Computed values

With HSE06 on r2SCAN geometries, we obtain for an In atom (bonded to 5 O; to 6 O without the defect; 3.81 Å from the defect) at interstitial H (charge -1; as H on metal; nearest metals Ga at 1.6 Å, Zn at 2.4 Å, Zn at 2.4 Å, Zn at 2.8 Å and In at 3.0 Å) in low-density a-InGaZnO$_4$ (ρ = 5.24 g/cm³) (remark: such values missed their lab check, which had only other elements; a learned potential made the glass; usually not the lowest form at this charge) a quadrupole coupling constant C_Q of ¹¹⁵In of 167 MHz.
With HSE, we obtain for a near-interface hydrogen interstitial in SiO$_2$/Si(001) model 2 (0.1 Å into the Si from interface 2, bonded to 2 Si at charge +1, bonded to 1 Si at charge -1) (remark: one site in one model; one charge is only metastable; this method missed its lab check) a vertical transition level relative to the Si valence band maximum, q = -1 → 0 of 0.69 eV, an energy gained by relaxing the defect in charge state 0 from the geometry of charge state -1 of 0.49 eV and a configuration coordinate displacement ΔQ for the 0/-1 transition of 3.2 amu^½ Å.
Calculations on CH$_3$F* → CH$_3$* + F* on Ru(0001) with rev-vdW-DF2 yield a d$_{TS}$(C-F), breaking bond of 1.77 Å, a transition-state imaginary-mode wavenumber with immobile slab atoms, sign dropped of 280 cm-1, a net adsorbate charge at the transition state from Bader analysis of -0.41 e and a ZPE correction to E$_a$,fwd of -0.22 eV.
With transition-state theory on r2SCAN+rVV10, we obtain for bis(cyclopentadienyl)dihydridomolybdenum adsorbed on a full inhibitor layer of bis(dimethylamino)dimethylsilane (bound by SiMe2(NMe2)2 + H* → SiC4H12N* + C2H7N; 2.1 per nm²) on amorphous SiO$_2$ film surface with an areal OH density of 4.1/nm² (1.45 nm² cell) (remark: not checked against measurements; one patch of a glass that a learned potential made; the slab has a lower form; with estimated vibrations) an Arrhenius parameter E$_a$ of molecular desorption at 250 °C of 0.68 eV, a log₁₀ of the Arrhenius prefactor for desorption of the intact molecule, in s⁻¹, at 250 °C of 17.0, a log10 of the rate coefficient for molecular desorption in s⁻¹ at 150 °C of 8.9, a log10 of the rate coefficient for molecular desorption in s⁻¹ at 250 °C of 10.5 and a log10 of the rate coefficient for molecular desorption in s⁻¹ at 350 °C of 11.5.
With scalar-relativistic LDA, we obtain for an isolated Ni⁰–Ba⁰ atom pair (lowest electronic state found, head-on collision, by centre-of-mass energy) (remark: not checked against measurements) a distance of closest approach at 1000 eV of 0.634 Å and a distance of closest approach at 3000 eV of 0.4549 Å.
Calculations on the fcc Rh(111) / 1 atomic plane of rock-salt TiN(001) / fcc Rh(111) junction (listed from the bottom up, matched at 16:11:16 surface cells, strained by up to 1.6%, each crystal's close-packed rows turned from the last one's by 4° then 4°, the two leads twinned) with LAK + Landauer transport (remark: the same calculation in r2SCAN missed its lab check on sharp joins of pure metals; an idealized interface) yield a specific resistance of 0.934 fΩ m², an average electron reflection coefficient of 67.6 % and a conductance per area from the Landauer formula of 0.7240 ×10¹⁵ S/m².
With r2SCAN-D4/SMD//B3LYP-D4, we obtain for the oxidation by aqueous H$_2$O$_2$ of the Si–Si bond in silicon modeled as a Si(OH)$_3$–SiH$_3$ cluster (3 further explicit waters, etchant at 1 mol/L, multistep oxidation) (remark: this method missed its lab check; the change with temperature is unreliable) a log10 of the reaction rate per bond in 1/s from the Eyring equation at 80 °C with 1 M etchant of 2.6.
Calculations on the reaction GeH3* + H* → GeH2* + H2(g) (elimination from an adsorbed fragment; the group's H leaves with the other site's H) at two bonded surface atoms (Ge-GeH3 and Ge-H) on otherwise hydrogen-terminated Si(110) surface (1.25 nm² cell) with r2SCAN+rVV10 (remark: not checked against measurements) yield a ΔE$_r$ at the best site identified, products at infinite separation of 1.46 eV.
With HISS, we obtain for the Rh interstitial (Rh$_\text{i}$) in Si (net spin 2 μB at charge +1 and 1 μB at charge 0) (remark: such values missed their lab check) a lattice relaxation energy in charge state +1, starting from the relaxed structure of charge state 0 of 0.09 eV, an electron–phonon coupling strength (Huang–Rhys factor) in charge state +1, from the geometry of charge state 0 of 5.3, an effective vibrational energy ħΩ of the charge +1 state along the +1/0 configuration coordinate of 16 meV, a lattice relaxation energy in charge state 0, starting from the relaxed structure of charge state +1 of 0.03 eV, an electron–phonon coupling strength (Huang–Rhys factor) in charge state 0, from the geometry of charge state +1 of 3.1 and an effective vibrational energy ħΩ of the charge 0 state along the +1/0 configuration coordinate of 11 meV.
With HSE, we obtain for La2IrIn8 (space group P4/mmm) (r2SCAN structure) an a-axis ρ₀λ figure of merit in the constant-mean-free-path approximation of 14.4 ×10⁻¹⁶ Ω m², a ρ₀λ product along c (constant mean free path approximation) of 35.8 ×10⁻¹⁶ Ω m² and a resistivity times electron mean free path (same λ for all states, from the directional mean of the conductivity) of 18.0 ×10⁻¹⁶ Ω m².
Calculations on the gas-phase dissociative electron attachment e⁻ + InMe2(NEt2) → InMe(NEt2) + CH3⁻ with B2GP-PLYP-D3(BJ)//ωB97X-D3(BJ) (remark: not checked against measurements) yield a thermochemical onset at 0 K of 2.69 eV.
Calculations on oxygen vacancy (V_O) in amorphous indium zinc oxide with In:Zn = 1:1 (mean over samples) with r2SCAN + transition-state theory (remark: a learned potential made the glass; not checked against measurements) yield an activation energy of the defect's diffusivity at charge +2, 100 to 400 °C of 1.13 eV.
With r²SCAN, we obtain for ZrO$_2$ with molybdenum on 12.5% of its cation sites and charge-compensating vacancies on 6.25% of its cation sites, in the polar orthorhombic Pca2_1 phase (stress-free, one quasi-random Zr26Mo4O64 cell) a one third of the trace of the static dielectric tensor at fixed strain of 30.0, a static dielectric constant along the long a axis at fixed strain of 23.0, a b-axis static k value at fixed strain of 31.8 and a static dielectric constant parallel to the polarization axis c at constant strain of 35.3.
Calculations on an O atom (bonded to 1 In and 2 Ga; to 2 In and 2 Ga without the defect; 2.85 Å from the defect) at interstitial H (charge -1; as a hydroxyl; nearest metals In at 2.6 Å, In at 2.7 Å, Ga at 2.9 Å, Ga at 3.0 Å and Ga at 3.2 Å) in amorphous In-Ga-O with In:Ga = 1:2 with r²SCAN (remark: such values missed their lab check; a learned potential made the glass; metals trap two of the electrons, and in HSE06 such forms are almost never as stable as charge +1; includes a lasting rearrangement of the glass) yield a NQCC C_Q for ¹⁷O of 4.62 MHz and an EFG asymmetry parameter η of 0.76.
With HSE06 on r2SCAN geometries, we obtain for a Zn atom (bonded to 5 O; 2.81 Å from the defect) at interstitial H (charge +1; as a hydroxyl; nearest metals Zn at 2.5 Å, Zn at 2.7 Å, Zn at 2.8 Å, In at 2.9 Å and Ga at 3.6 Å) in amorphous 4:2:3 indium-gallium-zinc oxide (remark: such values missed their lab check; a learned potential made the glass) a C_Q (e²qQ/h) of ⁶⁷Zn of -23.1 MHz.
With r2SCAN+rVV10, we obtain for the reaction MoF6 → MoF5* + F* (dissociative adsorption) on bare Mo(110) (1.12 nm² cell) a zero-point vibrational contribution to ΔE$_{ads}$ in the pre-reaction state of -0.03 eV.
With scalar-relativistic ωB97M-V, we obtain for an isolated Cr⁰–Ru⁰ atom pair (lowest electronic state found, classical scattering by the repulsive part of the potential, by centre-of-mass energy) (remark: not checked against measurements) a momentum-transport cross section for collisions at 100 eV of 3.57 Å², a momentum-transport cross section for collisions at 300 eV of 2.34 Å², a momentum-transport cross section for collisions at 1000 eV of 1.35 Å² and a momentum-transport cross section for collisions at 3000 eV of 0.708 Å².
With ωB97M-V/SMD//B3LYP-D4, we obtain for aqueous-phase scission of the hafnium–oxygen bond in Hf(OH)$_3$-OHf(OH)$_3$ (a molecular model for HfO$_2$) by the H$_2$PO$_4$⁻ ion (3 further explicit waters, etchant at 1 mol/L, a path on which the metal first binds the new group) (remark: this method missed its lab check; the change with temperature is unreliable; the metal has fewer neighbors than in many solids, so may react far more easily than its film; the metal may hold too few waters; ωB97M-V's barriers on metals are below measured ones; forms with a further bridge, which can be much lower, were left out) an activation free energy at 80 °C (largest rise from the reactants or any earlier minimum) of 75.2 kJ/mol, a log10 of the reaction rate per bond in 1/s from the Eyring equation at 80 °C with 1 M etchant of 1.7, an activation free energy at 160 °C (largest rise from the reactants or any earlier minimum) of 78.4 kJ/mol and a log10 of the reaction rate per bond in 1/s from the Eyring equation at 160 °C with 1 M etchant of 3.5.
Calculations on the third intermediate in the aqueous cleavage of the Si-N bond of Si(NH2)2F-NHSiH3 (a cluster model of silicon nitride) by HF with acetic acid (3 further explicit waters, etchant at 1 mol/L, its parts already together, associative path; at this point: adduct) with B3LYP-D4/C-PCM yield a r(Si–N_leaving) of 1.773 Å, a length of the new Si-O bond of 1.856 Å and an entering group–reaction centre–leaving group bond angle of 178 deg.
Calculations on Cl substituting for P (Cl$_\text{P}$) in InP with DD-RSH-CAM yield a transition level (2+/0) above E$_v$ of 1.35 eV and a transition level (2+/0) below E$_c$ of 0.10 eV.
With r²SCAN, we obtain for an O atom (bonded to 4 In; 3.10 Å from the defect) at an O vacancy (charge +2; the missing O was bonded to 2 In and 1 Zn; nearest metals Zn at 2.1 Å, In at 2.4 Å, In at 2.4 Å, Zn at 3.0 Å and In at 3.3 Å) in amorphous In-Ga-Zn oxide (In:Ga:Zn = 5:1:6) (remark: not checked against measurements; a learned potential made the glass; includes a lasting rearrangement of the glass; without the cell's charged background, about 0.2 eV higher per unit of positive charge; with the core hole its sign may differ) a ΔE$_B$(O 1s, initial state) with respect to the pristine-film O average of 0.19 eV and an initial-state O 1s core-level binding energy shift relative to the same atom in the defect-free structure of 0.07 eV.
With DD-RSH-CAM, we obtain for the Al interstitial (Al$_\text{i}$) in rhombohedral MoS$_2$ a shortest Al–S bond length, q = +3 of 2.38 Å and a shortest Al–S bond length, q = 0 of 2.40 Å.
Calculations on an unsupported (110) film with a thickness of 1.05 nm, made of RuAl (space group Pm-3m) (5 atomic layers, with 7.9 O atoms/nm² adsorbed in an ordered layer on the top face) with r²SCAN (remark: magnetic here, unlike the bulk, perhaps spuriously) yield a perpendicular offset Δz of O above the highest-lying atom of the film of 0.87 Å, a smallest O adatom–Al nearest-neighbour separation of 1.80 Å and a smallest O adatom–Ru nearest-neighbour separation of 2.15 Å.
With LAK on r2SCAN geometries, we obtain for an O atom (of a hydroxyl; neighbours In at 2.20 Å (which has 5 O), In at 2.21 Å (6 O), In at 2.38 Å (6 O); H at 1.009 Å; 1.01 Å from the defect) at interstitial H (charge +1; as a hydroxyl; nearest metals In at 2.6 Å, In at 2.6 Å, In at 2.8 Å, In at 2.9 Å and In at 3.1 Å) in amorphous 3:1:1 indium-gallium-zinc oxide (remark: such values missed their lab check; a learned potential made the glass) a NQCC C_Q for ¹⁷O of -3.93 MHz and an EFG asymmetry parameter η of 0.42.